Simulation summary

Ni₂NpSi₂ (I4/mmm), biaxially strained by +2.25% in the (110) plane, cell otherwise fixed by DFT-PBEsol → density of electronic states g(E) within roughly 0.4 eV on either side of the Fermi level 1.734 states/eV per atom
Al₂CrGe (I4/mmm), +3.6% [100]/[001] shear strain by DFT-PBEsol → density of electronic states g(E) within roughly 0.4 eV on either side of the Fermi level 0.561 states/eV per atom, largest atomic spin magnetic moment 2.051 μB, strain energy 2.857 meV/atom, σ_shear 1.821 GPa
Ga₂Mn₂S₅ (P3̄m1), FM ordering by vdW-DF-C09 → density of electronic states g(E) within roughly 0.4 eV on either side of the Fermi level 0.247 states/eV per atom, DOS spin polarization near EF 10.11 %, largest atomic spin magnetic moment 4.363 μB
CNb (Immm), in the NbB lattice by MS0 → density of electronic states g(E) within roughly 0.4 eV on either side of the Fermi level 0.383 states/eV per atom